{"formula": "TaMnCoGa", "sg": "#216", "case": "Ni incorporated on the Co sublattice (NiCo), 1 of 8 replaced", "xc": "GGA-PBEsol", "substitution energy E_sub [eV]": 0.44}
{"formula": "ditungsten boride", "sg": "#140", "case": "Al incorporated on the W sublattice (AlW), 1 of 16 replaced", "xc": "r²SCAN", "substitution energy E_sub [eV]": 0.27}
{"formula": "Pd3AgS4", "sg": "#84", "case": "B incorporated on the S sublattice (BS), 1 of 16 replaced", "xc": "HSE", "remark": "doubtful: it includes the strain energy of another functional's geometry", "substitution energy E_sub [eV]": 2.51}
{"formula": "Cu2Al3", "sg": "#164", "case": "Si incorporated on the Al sublattice (SiAl) (6-fold site), 1 of 18 replaced", "xc": "r²SCAN+SOC", "substitution energy E_sub [eV]": 1.06}
{"formula": "Nb3Ru", "sg": "#225", "case": "Mo incorporated on the Nb sublattice (MoNb) (next to 8 Nb), 1 of 24 replaced", "xc": "r²SCAN+D3(BJ)-ATM", "substitution energy E_sub [eV]": -0.21}
{"formula": "2H-silicon carbide", "case": "vanadium incorporated on the Si sublattice, 1 of 18 replaced", "xc": "r²SCAN", "substitution energy E_sub [eV]": 2.16}
{"formula": "Mg3MnN3", "sg": "Cmcm", "case": "C substituting for N (6-fold site), 1 in 12", "xc": "r²SCAN", "substitution energy E_sub [eV]": 2.78}
{"formula": "Mg3In2Ge3N8", "sg": "#81", "case": "Zn incorporated on the Mg sublattice (ZnMg) (site 1 of 2), 1 of 6 replaced", "xc": "HSE", "substitution energy E_sub [eV]": 1.45}
{"formula": "Sr3MgAl8", "sg": "#160", "case": "Sn incorporated on the Al sublattice (SnAl) (site 2 of 4), 1 of 32 replaced", "xc": "r²SCAN+D3(BJ)+SOC", "remark": "doubtful: it includes the strain energy of another functional's geometry", "substitution energy E_sub [eV]": -0.49}
{"formula": "Ca4MgGa3", "sg": "#123", "case": "Hg incorporated on the Ga sublattice (HgGa) (site 1 of 3), 1 of 12 replaced", "xc": "MACE-MPA-0 (machine-learned potential)", "substitution energy E_sub [eV]": -0.04}
{"formula": "MgAu2Ga", "sg": "P63/mmc", "case": "Al substituting for Ga, 1 in 8", "xc": "GGA-PBEsol", "substitution energy E_sub [eV]": -0.37}
{"formula": "GaBiTe2", "sg": "#166", "case": "S incorporated on the Te sublattice (STe), 1 of 14 replaced", "xc": "PET-OMAD-S (machine-learned potential)", "substitution energy E_sub [eV]": -0.10}